[the study of a defect (r2SCAN+rVV10, against HSE06's band edges)] Au1 P1 Sr2 [P2_1/m, #11], W-on-P substitution: defect formation energy at mid-gap under the most favorable growth conditions = 5.26 eV